DFT results

Calculations on Ba5Se4Br (Immm) with r²SCAN+rVV10 yield a principal EFG component V_zz at the Br site of 0.94 ×10²¹ V/m², a Br quadrupolar asymmetry parameter η_Q of 0.52, a Br quadrupolar coupling magnitude of 7.04 MHz and a maximum bromine nuclear quadrupole resonance (NQR) frequency of 3.68 MHz.